Calculated properties

When MoTa3W4 [Pm] is calculated with r2SCAN meta-GGA, the theoretical band gap is 0.00 eV. When Ga3AlCd2Se8 [C2] is calculated with HSE06 hybrid DFT, the theoretical band gap is 2.53 eV.